Computed values

HfZrAu₆ (space group C2/m, #12); r2SCAN; resistivity times mean free path along worst axis 16.7 ×10⁻¹⁶ Ω m²
NiCu₃ (space group Imm2, #44); r2SCAN; resistivity times mean free path along worst axis 8.57 ×10⁻¹⁶ Ω m²
Zr2Cr3Ru (space group Cmcm); r2SCAN; resistivity times mean free path along worst axis 24.4 ×10⁻¹⁶ Ω m²; spin polarisation of current -21 %
Y4Ni2SnGe4 (space group C2/m); r2SCAN; resistivity times mean free path along worst axis 43.8 ×10⁻¹⁶ Ω m²
Y₂Pt₂Si (space group C2/c, #15); r2SCAN; resistivity times mean free path along worst axis 33.8 ×10⁻¹⁶ Ω m²
SrMgAgAu2 (space group I-4m2); r2SCAN; resistivity times mean free path along worst axis 16.7 ×10⁻¹⁶ Ω m²
Y₄TeSe₂S (space group P2/m, #10); r2SCAN; resistivity times mean free path along worst axis 58.5 ×10⁻¹⁶ Ω m²
Ta₂Ir₂In (space group P4/mbm, #127); r2SCAN; resistivity times mean free path along worst axis 20.2 ×10⁻¹⁶ Ω m²
CaRuBN (space group P4/nmm, #129); r2SCAN; resistivity times mean free path along worst axis 239 ×10⁻¹⁶ Ω m²; spin polarisation of current 14 %
Co₅Pt₄ (space group I4/mmm, #139); r2SCAN; resistivity times mean free path along worst axis 12.4 ×10⁻¹⁶ Ω m²; spin polarisation of current 61 %
CaPd6Al12 (space group R-3m); r2SCAN; resistivity times mean free path along worst axis 47.1 ×10⁻¹⁶ Ω m²
W₆MoCr (space group P4/mmm, #123); r2SCAN; resistivity times mean free path along worst axis 9.89 ×10⁻¹⁶ Ω m²
MgNiPd₄Ga₂ (space group P4/mmm, #123); r2SCAN; resistivity times mean free path along worst axis 25.8 ×10⁻¹⁶ Ω m²
Ti₄IrGa (space group C2/m, #12); r2SCAN; resistivity times mean free path along worst axis 24.4 ×10⁻¹⁶ Ω m²
La₈As₃Te₄S (space group R-3m, #166); r²SCAN+rVV10; resistivity times mean free path along worst axis 40.4 ×10⁻¹⁶ Ω m²
Ca₂Rh₅InGe₂ (space group P4/mbm, #127); r2SCAN; resistivity times mean free path along worst axis 45.7 ×10⁻¹⁶ Ω m²